DFT results

Th2Se3S [P21/m]; r2SCAN+rVV10; E_hull (compound itself excluded from the hull): 0 meV atom⁻¹
Rh2VSb [I4/mmm]; DFT-PBE; formation enthalpy: -0.36 eV per atom
MnAg9O2 [P-3m1]; DFT (r2SCAN); net magnetic moment μ: 0.00 μ_B/atom
Tl2Cd3Se4 [C2/c]; r2SCAN+rVV10; formation enthalpy: -0.61 eV per atom
CsFeMo2O8 [P-3]; r2SCAN+U; volume per atom: 18.4 Å3/atom
Nb3Co3N [Fd-3m]; DFT-PBEsol; formation enthalpy: -0.56 eV per atom
AgBiOS [Pmn21]; hybrid DFT (HSE06); volume per atom: 18.2 Å3/atom
15R-silicon carbide; DFT-PBE; density: 3.17 g/cm³; cohesive energy per atom: 6.41 eV per atom; vs expt.: density 3.21 g/cm³ (15R); SiC (phase not stated): cohesive energy 1230 kJ/mol (298 K, enthalpy of atomization at 25 C)
LiAlSi2O6 [C222]; r2SCAN+D4; density: 2.39 g/cm³; E_hull (compound itself excluded from the hull): 20 meV atom⁻¹; vs expt.: LiAlSi2O6 (spodumene, C2/c): density 3.18 g/cm³ (single crystal)
Ba2FeRhO6 [R-3m]; DFT (r2SCAN); volume per atom: 13.4 Å3/atom
KCrF2 [I4/mcm]; r2SCAN+U; maximum local magnetic moment: 3.29 μB; magnetisation μ0M: 0.00 T; energy of the lowest non-ferromagnetic order relative to the ferromagnetic state: -146 meV per magnetic atom
RbOsF6 [R-3]; DFT (r2SCAN); formation enthalpy: -2.42 eV per atom